{"compound": "Sn2PtTe6", "space_group": "P-3m1", "system": "-3.6% biaxial strain in the (10-10) plane, other dimensions held", "method": "SOGGA", "average DOS within approximately ±0.2 eV of the Fermi level [states/eV per atom]": 0.481}
{"compound": "LiAgMoO4", "space_group": "I-4", "method": "DFT-PBEsol", "cell volume per atom [Å³/atom]": 15}